Calculated properties

With PBEsol, we obtain for Y2Co2Ga (Immm) a density of states within about 0.4 eV of the Fermi energy of 0.915 states/eV per atom.